DFT results

Formula & Symmetry & Case & Method & Remark & Result \\
\hline
cubic Sr$_2$ZrTiO$_6$ & Fm$\bar{3}$m, No. 225 & - & LDA+U & - & polycrystalline shear modulus in the Voigt-Reuss-Hill approximation 106.8 GPa; isotropic Young's modulus in the Voigt–Reuss–Hill (VRH) scheme 269.3 GPa; ν$_{VRH}$ 0.261; longitudinal sound velocity v$_l$ (polycrystalline) 7.810 km/s; transverse acoustic velocity v$_T$ in polycrystalline form 4.444 km/s; θ$_D$ from elastic constants 632.0 K \\
In2Ga3AlN6 & P3m1 & neutral In vacancy (site 1 of 2), 36-atom cell & r²SCAN+D4 & - & net magnetic moment of the simulation cell (spin only) 3 μ_B; maximum local spin moment 0.570 μ_B \\
L12 ScIr$_3$ & - & (111) slab, slab thickness = 6.7 Å & DFT (PBEsol) & - & γ$_{surf}$ 2.4 J/m^2 \\
rhombohedral HfZrCN & R3m, No. 160 & neutral point defect Va$_{N}$, 28-atom host supercell & DFT (PBE) & - & mean outward displacement of first-shell atoms from the defect site 0.064 Å; maximum change in position of a host atom 0.069 Å \\
rock-salt zirconium nitride & - & (110) slab, slab thickness = 8.1 Å & DFT (PBEsol) & - & near-Fermi-level density of states (DOS, window half-width ≈ 0.2 eV) 0.531 states/eV per atom \\
hexagonal HgCdS$_2$ & P6$_3$mc, No. 186 & (10$\bar{1}$0) slab, slab thickness = 7.2 Å & DFT (PBEsol) & - & average distance from each atom to its closest neighbor 2.444 Å; slab thickness between the outermost nuclei 6.702 Å; separation of the closest pair of atoms 2.402 Å \\
Sn4S5Se3 & Cm & sheet, 1 layer & optB88-vdW & doubtful: it includes the strain energy of another functional's geometry & E$_{form}$ -0.3 eV per atom \\
Ga3TeSeS & - & two-dimensional structure & DFT (PBE) & - & average distance from each atom to its closest neighbor 2.460 Å; thickness between the outermost atoms 5.341 Å; cell parameter a 7.753 Å; b 10.18 Å; average distance from Se to its 3 nearest neighbors 2.515 Å; average distance from S to its 3 nearest neighbors 2.398 Å \\
monoclinic HfSnO$_4$ & Cm, No. 8 & neutral point defect Hf$_{Sn}$ (site 2 of 2), 36-atom host supercell & HSE06@PBE & - & computed largest eigenvalue gap in the neighborhood of the Fermi level 4.666 eV; computed ε(lowest unoccupied) − ε(highest occupied) 4.666 eV \\
KAlSiO4 & P31c & - & PBE0 & - & computed largest eigenvalue gap in the neighborhood of the Fermi level 7.104 eV; computed ε(lowest unoccupied) − ε(highest occupied) 7.104 eV \\
TaMo4 & I4/m & - & DFT-LDA & - & near-Fermi-level density of states (DOS, window half-width ≈ 0.4 eV) 0.515 states/eV per atom \\
cubic NbRu$_2$Al & Fm$\bar{3}$m, No. 225 & (110) slab, slab thickness = 6.5 Å & r2SCAN meta-GGA & - & E$_{vac}$ − E$_F$ 4.5 eV \\
orthorhombic SiGe & Iba2, No. 45 & - & r2SCAN meta-GGA & doubtful & near-Fermi-level density of states (DOS, window half-width ≈ 0.2 eV) 0.089 states/eV per atom \\
hexagonal CsRbZn$_2$Br$_6$ & P$\bar{6}$m2, No. 187 & - & DFT (PBE) & - & computed energy gap 3.2 eV \\
δ-Pd$_2$Al$_3$ & P$\bar{3}$m1, No. 164 & (0001) slab, slab thickness = 20.9 Å & DFT (PBEsol) & - & E$_{vac}$ − E$_F$ 4.3 eV \\
orthorhombic HfTiSi$_2$ & Pmc2$_1$, No. 26 & neutral point defect Va$_{Ti}$, 32-atom cell, μ$_i$ = μ$_i$(pure element) & DFT (PBEsol) & - & ΔE$_f$ 3.6 eV \\